Simulation summary

Sn atom occupying an Cu site in amorphous Cu₅₀Zr₅₀, mean over sites by RPBE on r2SCAN geometries (remark: not checked against measurements; a learned potential made the glass; only 1 site gave a value; sites were chosen for an easy hop of the host's atom) → binding energy to a neighbouring Cu vacancy (positive if they attract) 0.55 eV
MoN in No. 62, In_N center by RPBE on r2SCAN geometries (remark: not checked against measurements; the perfect host can distort, which makes this less sure) → solution energy (against bulk In and N2) 8.52 eV
hydroxylated monoclinic HfO2(001), with 7.6 bridging OH per nm², after adding 7.6 HF per nm², one impact of a neutral 50 eV Ar atom, incident along the normal, aimed at a point 0.1 Å from the highest Hf atom, on a line that passes 0.70 Å from F at the top and 1.99 Å from H at the top, slab at 0 K, depths below the host's highest atom, negative above it by r2SCAN molecular dynamics (remark: one trajectory, not a mean) → distance from the projectile to its nearest atom (at 0.8 fs) 3.23 Å, distance from the projectile to its nearest atom (at 5 fs) 2.60 Å, distance from the projectile to its nearest atom (at 9.2 fs) 2.00 Å, distance from the projectile to its nearest atom (at 13.4 fs) 1.52 Å, distance from the projectile to its nearest atom (at 16.1 fs) 1.42 Å, distance from the projectile to its nearest atom (at 19.1 fs) 1.57 Å
Tl-substituted Si₃Ge (P-4m2, 4.17% of the Si sublattice, dopant concentration 1.5×10²¹ cm⁻³), ordered alloy, periodic array of neutral dopants, site beside 2 Si and 2 Ge, at the undoped r2SCAN lattice, site symmetry mm2 by DFT-r2SCAN (remark: not checked against measurements; another form is close in energy, and other methods may prefer it) → mean nearest-neighbor distance of Tl 2.558 Å, shortest nearest-neighbor distance of Tl 2.531 Å, longest nearest-neighbor distance of Tl 2.584 Å, displacement of Tl from the lattice site 0.04 Å, mean nearest-neighbor distance of the replaced atom in the undoped host 2.379 Å, mean linear lattice strain if the cell were freed 0.644 %
rutile GeO2 in P42/mnm, interstitial B, charge +3 by DFT-r2SCAN → distance from B to O (the 4 nearest O) 1.49 Å, stretching force constant between B and O (the 4 nearest O) 10.0 eV/Å²
α-cristobalite SiO₂(101) surface with 4.9 single silanols/nm², etch step (*O)SnF3 + H2O(g) → *OH + SnF3(OH)(g) (H2O breaking the last Sn-O back bond; once the site has reacted with 2 HF; Sn in place of the reacting Si atom; the site also has a dative bond to *OH), 1.63 nm² cell by RPBE//r2SCAN+rVV10 (remark: r2SCAN+rVV10 missed its lab check on barriers; a higher saddle may lie on the way; other bonds change too; the saddle may be that of another motion) → activation barrier (from the adsorbed state) 0.61 eV, transition-state energy (relative to the separated reactants) -0.02 eV, reverse barrier (from an intermediate) 0.75 eV
diffusion of N toward the bulk at the Si/Ti-terminated Ti₅Si₃(0001) surface, 2.1 N atoms/nm², from its most stable site up to 2.15 Å deep to that 2.15 to 4.3 Å deep by rev-vdW-DF2 + harmonic transition-state theory (remark: not checked against measurements) → log10 of the rate constant in s⁻¹ (200 °C) -23.2, log10 of the rate constant in s⁻¹ (300 °C) -16.8, log10 of the rate constant in s⁻¹ (400 °C) -12.4
OZn, Te_O center, net spin 0 μB at charge +6 and 1 μB at charge +5 by DD-r2SCAN (remark: the same atoms are lower as another defect; it has rearranged away from the named sites; one charge is never the lowest (negative U); an unsure charge correction; one vibration describes it poorly; the carrier changes its orbital on the way; such barriers missed their lab check, and real ones can be far lower) → classical capture barrier from the configuration-coordinate curves (hole capture at charge +5) 0.28 eV
solid C4H14B2Cl6N2Si2 (SMILES C[Si](C)(Cl)[NH+]1[B-](Cl)(Cl)[NH+]([Si](C)(C)Cl)[B-]1(Cl)Cl), molecular crystal, space group Pbca, 4 formula units per primitive cell by r2SCAN-D4//rev-vdW-DF2 (remark: the same calculation in rev-vdW-DF2 missed its lab check on differences between like compounds) → static sublimation energy (no vibrations) 105.2 kJ/mol, sublimation enthalpy at 298 K 101.5 kJ/mol, D4 dispersion part of the static sublimation energy 64.7 kJ/mol
4H-CSi, Oᵢ-Mg_Si pair, 4H polytype, charge -1, spin 1/2, on the quasi-cubic site of Si, about Cs symmetry, nucleus: C with 3 Si at 1.82 to 1.84 Å and 1 Mg at 2.07 Å, 3.17 Å from the atom with the most spin by r2SCAN on HSE06 geometries (remark: in a test radical the isotropic part was over 25% off the all-electron value) → isotropic ¹³C hyperfine coupling a 30.6 MHz, axial ¹³C hyperfine coupling b (A∥ = a + 2b) 6.22 MHz
m-Hf₀.₅Zr₀.₅O₂ (001) slab in vacuum (P21/c, 6 cation layers), Hf and Zr in alternate planes, 2×1 cell, bare, doped with 2 Gd for Hf and 1 O vacancy per 53 Å² cell, dopants in the outermost cation layer at the face with the lower vacuum level before doping by r2SCAN+rVV10 (remark: not checked against measurements; the k-mesh can miss a band edge; 4f levels left out) → ionisation energy (face with the higher vacuum level before doping) 7.85 eV, ionisation energy (face with the lower vacuum level before doping) 6.62 eV, electron affinity (face with the higher vacuum level before doping) 3.88 eV, electron affinity (face with the lower vacuum level before doping) 2.65 eV, calculated band gap (counting any surface states) 3.97 eV
elementary step CH₃OH* → CH₂OH* + H* on CH₂CHCH₂-covered Ir(211) with 1.8 preadsorbed CH₂CHCH₂ per nm², 1.09 nm² cell by harmonic transition-state theory on rev-vdW-DF2 (remark: this method missed its lab check on clean surfaces' barriers) → log10 of the forward rate constant in s⁻¹ (200 °C) 8.3, log10 of the forward rate constant in s⁻¹ (300 °C) 9.0, log10 of the forward rate constant in s⁻¹ (400 °C) 9.6, log10 of the backward rate constant in s⁻¹ (300 °C, per site at unit coverages) 2.1
the reaction SiCl* → Cl* + Si* on Co/Si-terminated CoSi2(110) by harmonic transition-state theory on r2SCAN+rVV10//rev-vdW-DF2 (remark: the same calculation in rev-vdW-DF2 missed its lab check on barriers) → log10 of the forward rate constant in s⁻¹ (200 °C) -0.3, log10 of the forward rate constant in s⁻¹ (300 °C) 2.0, log10 of the forward rate constant in s⁻¹ (400 °C) 3.6, log10 of the backward rate constant in s⁻¹ (300 °C, per site at unit coverages) 6.4
corundum (Al₂O₃), Ptᵢ center, charge +1, spin 1/2, about C1 symmetry, nucleus: O with 3 Al at 1.86 to 1.94 Å and 1 Pt at 2.02 Å, 2.02 Å from the atom with the most spin by r2SCAN on HSE06 geometries (remark: in a test radical the isotropic part was over 25% off the all-electron value) → isotropic ¹⁷O hyperfine coupling a -46.0 MHz, axial ¹⁷O hyperfine coupling b (A∥ = a + 2b) -17.4 MHz
a-InGaZnO₄ terminated by OH at an areal density of 6.9 nm⁻², band of the Si-H stretch of SiH2 bonded to N and O (the lower in wavenumber of 2 such; one mode per cell) at the reacting site before the step O-H* + O-SiH2(NHtBu)* → (O)2SiH2* + tBuNH2 (earlier: SiH2(NHtBu)2 binds at O-H and loses NHtBu as tBuNH2), 1.2 nm² cell by DFT-PBEsol (remark: such values missed their lab check in r2SCAN+rVV10; one small patch, and a learned potential made the glass) → harmonic wavenumber 2106 cm-1
diamond(100)-(2×1), with one H on each dimer atom, after replacing 1.0 H per nm² by Cl, reaction H(surface) + HCl(g) → Cl(surface) + H2(g), 1.01 nm² cell by rev-vdW-DF2//r2SCAN+rVV10 (remark: r2SCAN+rVV10 missed its lab check on metals) → mean reaction energy (from zero up to this coverage) 0.52 eV
amorphous oxide with a metal composition of In:Ga:Zn = 1:4:1, O atom (bonded to 3 Ga and 1 Zn; 2.86 Å from the defect) at interstitial H (charge +1; as a hydroxyl; nearest metals Ga at 2.5 Å, Ga at 2.5 Å, Ga at 2.8 Å, Ga at 2.8 Å and In at 3.0 Å) by LAK on r2SCAN geometries (remark: such values missed their lab check; a learned potential made the glass) → quadrupole coupling C_Q of ¹⁷O 1.12 MHz
non-crystalline HfAl₂O₅, reaction Hf-O + NH3 → Hf-NH2 + H-O of one molecule with one Hf-O bond, at one 1.96 Å bond picked for a low product, with the attacked Hf bonded to 6 O, and the leaving O to 2 Hf at an angle of 139° to the bond by rev-vdW-DF2 on r2SCAN+rVV10 geometries (remark: the same calculation in r2SCAN+rVV10 missed its lab check on reaction energies; a learned potential made the glass; other bonds change too; the search is unsure in glasses with a metal) → reaction energy (from the free gas and the empty glass, negative if favourable) -0.24 eV
ruthenium (0001) bearing a complete H adlayer in the fcc positions, N atom (in a molecule with no bond to the surface; bonded to 2 H and C) of intact adsorbed aniline, coverage 0.99 per nm² by r2SCAN ΔSCF on r2SCAN+rVV10 geometries (remark: not checked against measurements) → core-level N 1s binding-energy shift (relative to N bonded to 2 H and C in gaseous aniline, after adding the adsorbate-free surface's work function) -1.27 eV, initial-state part of the N 1s shift (relative to N bonded to 2 H and C in gaseous aniline, after adding the adsorbate-free surface's work function) 0.77 eV, final-state (screening) part of the N 1s shift (relative to N bonded to 2 H and C in gaseous aniline, after adding the adsorbate-free surface's work function) -2.04 eV
non-crystalline Ga-Zn oxide of metal composition Ga:Zn = 5:1, O atom (bonded to 2 Ga and 1 Zn; 3.03 Å from the defect) at interstitial H (charge +1; as a hydroxyl; nearest metals Ga at 2.4 Å, Zn at 2.5 Å, Zn at 2.5 Å, Ga at 2.6 Å and Ga at 2.8 Å) by HSE06 on r2SCAN geometries (remark: such values missed their lab check; a learned potential made the glass) → quadrupole coupling C_Q of ¹⁷O 5.99 MHz
unsupported 6-cation-layer slab model of the (111) surface of cubic fluorite CeO₂ (Fm-3m), 1×2 cell, bare, doped with 2 Y for Ce and 1 O vacancy per 102 Å² cell, dopants in the second cation layer by LDA on r2SCAN+rVV10 geometries (remark: not checked against measurements) → solution energy (taking up bixbyite Y2O3 and giving off fluorite CeO2) 0.266 eV per Y, change on doping in the vacuum-level step (face near the dopants minus far face) -0.37 eV
H diffusion along the coincidence interface of Ru(0001) with N-terminated WC-type TaN(0001), matched at 16:13 surface cells, rotated by 13.9°, TaN strained by 2.2% and 2.2% by RPBE (remark: the same calculation in r2SCAN missed its lab check; an idealized interface) → migration barrier of the interstitial H (along [2-1-10]) 0.62 eV, migration barrier of the interstitial H (along [01-10]) 0.62 eV
pristine m-ZrO₂(001), ordered monolayer of the phosphonic acid C10H6F17O3P (R-PO(OH)2 → RPO3H* + H*, R = 1H,1H,2H,2H-perfluorodecyl, H* on a surface anion), 2.48 molecules per nm², 2 per cell by optB88-vdW on rev-vdW-DF2 geometries (remark: this kind of calculation missed its lab check; such changes were mostly too negative; the surface may rebuild to a lower form; protons moved, so the layer isn't quite the equation's product; includes a rearrangement of the surface) → change in work function on coating (the step in the vacuum level, with no band bending) -0.33 eV
OH-terminated anatase TiO₂(001) (4.7 terminal OH nm⁻²), C atom (bonded to 3 H and N; one of 2 alike) of intact adsorbed HNMe2, coverage 0.78 per nm² by PBEsol ΔSCF on r2SCAN+rVV10 geometries (remark: the real surface's full reconstruction is left out; at best metastable, as a reacted form is lower) → core-level C 1s binding energy (from the vacuum level of the adsorbate-free surface, calibrated to one measured line) 291.14 eV
amorphous oxide with a metal composition of In:Ga:Zn = 3:1:1, O atom (bonded to 2 Ga and 1 Zn; 2.64 Å from the defect) at an O vacancy (charge 0; the missing O was bonded to 2 In and 1 Ga; nearest metals In at 1.6 Å, Ga at 1.7 Å, In at 2.2 Å, In at 3.1 Å and Zn at 3.5 Å) by DFT-r2SCAN (remark: not checked against measurements; a learned potential made the glass; with the core hole its sign may differ) → initial-state O 1s binding-energy shift (relative to its element's mean in the defect-free film) 0.49 eV, initial-state O 1s binding-energy shift (relative to the same atom without the defect) 0.19 eV
gaseous SiMe2(SiMe3), name: dimethyl(trimethylsilyl)silicon by G0W0@ωB97X-D3(BJ)//ωB97X-D3(BJ) (remark: not checked against measurements) → binding energy of occupied level 13 (counted from the highest, with levels of like energy grouped) 22.0 eV, binding energy of occupied level 14 (counted from the highest, with levels of like energy grouped) 22.6 eV, binding energy of occupied level 15 (counted from the highest, with levels of like energy grouped) 22.9 eV
tetragonal O₃SrTi in No. 140, Ag_Ti center, charge -2, spin 1/2, about Ci symmetry, nucleus: Ti with 6 O at 1.80 to 2.02 Å, 3.89 Å from the atom with the most spin, mean of 2 alike by DD-PBE0 on HSE06 geometries (remark: some of the distortion may be the host's own) → net spin on the atom (in its Voronoi cell) 0.012 electrons
amorphous In-Ga-Zn oxide (In:Ga:Zn = 2:1:3), Zn atom (bonded to 5 O; 3.45 Å from the defect) at an O vacancy (charge +2; the missing O was bonded to 2 In and 1 Zn; nearest metals Zn at 2.3 Å, In at 2.3 Å, In at 2.8 Å, In at 3.1 Å and In at 3.2 Å) by DFT-r2SCAN (remark: not checked against measurements; a learned potential made the glass; without the cell's charged background, about 0.2 eV higher per unit of positive charge; with the core hole its sign may differ) → initial-state Zn 1s binding-energy shift (relative to its element's mean in the defect-free film) -0.52 eV, initial-state Zn 1s binding-energy shift (relative to the same atom without the defect) 0.06 eV
GaP in No. 216, Ni interstitial at the P-core 90° Shockley partial dislocation, Burgers vector 1/6⟨112⟩, line along ⟨110⟩, glide plane (111), core structure: glide set, with the double-period reconstruction, one defect per 15.4 Å of line by HSE06 on r2SCAN geometries (remark: the same calculation in r2SCAN missed its lab check in Si) → binding energy to the dislocation (positive if they attract, charge 0) 0.76 eV
BAs in F-43m, under a constant hydrostatic pressure of 4 GPa, in shear on (111) along [11-2], other stresses relaxed, stress and strain counted from the hydrostatic state by DFT-r2SCAN → shortest B-As distance (among the unstrained crystal's neighbours, at the highest stress) 2.02 Å, longest B-As distance (among the unstrained crystal's neighbours, at the highest stress) 2.23 Å
polar orthorhombic Hf₀.₅Zr₀.₅O₂(111) thin film (space group Pca2_1) with rhodium (111) top and bottom electrodes shorted together, 6 cation planes thick, ordered alloy, fcc Rh strained to fit the film, abrupt single-domain model, polarization counted from cubic fluorite, polarized from bottom to top, with one O vacancy just above cation plane 4 from the bottom (by its place in the cubic fluorite), on a site that is threefold in the bulk, one per 45 Å², neutral cell by PBEsol on r2SCAN+rVV10 geometries (remark: not checked against measurements; includes a local reversal of the film's polarization; the defect may be spread over several sites; includes a change in the film far from the defect; includes a slide or shear of the stack; includes the electrode's rearranging) → vacancy formation energy (relative to O2 at 0 K, uncorrected) 4.52 eV
amorphous ZrSiO4, one Ar atom, at one cell's lowest site, centred 2.8 Å from the nearest atom of the undisturbed glass, closest contact Ar to O 2.91 Å by rev-vdW-DF2 on r2SCAN+rVV10 geometries (remark: not checked against measurements; a learned potential made the glass) → solution energy (from the free gas, negative if bound) -0.01 eV